Ba5Y3Zn3TaO15 [P63mc] was studied in r2SCAN, where its magnetization M equals 0.0 Bohr magnetons per atom.
Within r2SCAN, ZrNb7 [P4/mmm] is found to have a mass per unit volume of 8.26 g/cm^3, a ΔE vs. competing phases of 36 meV atom⁻¹, an atomisation energy per atom of 6.30 eV atom⁻¹ and a density of states at the Fermi level of 1.51 per eV per atom.
In the lab, Ga2Te5 (tetragonal, I4/m) shows a density of 5.85 g/cm³. Within r2SCAN+rVV10, Ga2Te5 (digallium pentatelluride) [C2/m] is found to have a mass per unit volume of 5.76 g/cm^3, a ΔE vs. competing phases of 7 meV atom⁻¹ and an atomisation energy per atom of 2.94 eV atom⁻¹.
GaO [Pnnm] was studied in r2SCAN, where its average volume per atom equals 15 Å³ per atom.
Pb7Sb2F20 [P-1] was studied in r2SCAN+rVV10, where its magnetization M equals 0.0 Bohr magnetons per atom.
KV4O8 [I4/m] (double counting: following, bands: r2scan, kelvin: 600) was studied in r2SCAN+DMFT at 600 K, where its sensitivity of the electrical resistivity to a factor-of-ten decrease in the assumed scattering rate equals 12 % and its paramagnetic DMFT electronic thermal conductivity at 600 K equals 1.4 W/mK.
Within r2SCAN+U, RaCu2O4 [Cmmm] is found to have a bulk elastic modulus of 64 GPa.
a (0001)-oriented GaSiSe surface [R-3m] was studied in r2SCAN+D4, where its surface energy per unit area equals 0.1 J/m2.
a (10-10)-oriented LuAlTeO6 surface [P312] was studied in r2SCAN, where its surface energy per unit area equals 1.6 J/m2.
Within MPB, on r2SCAN with the gap of HSE06, Li2Mg2S3 [R-3m] is found to have a minimum wavelength for anomalous GVD in a waveguide of 629 nm.
Within PBEsol, D019 Ti3In [P63/mmc] is found to have a mass per unit volume of 6.15 g/cm^3, a ΔE vs. competing phases of -26 meV atom⁻¹ and a density of states at the Fermi level of 0.76 per eV per atom.
Within Boltzmann equation in PET-MAD, on a structure that the potential relaxed and DFT didn't, Cu5InS4 [Pbca] (temperature: 300) is found to have an average phonon linewidth-to-frequency ratio at 300 K from the Boltzmann transport equation with a machine-learned interatomic potential of 15.38 %.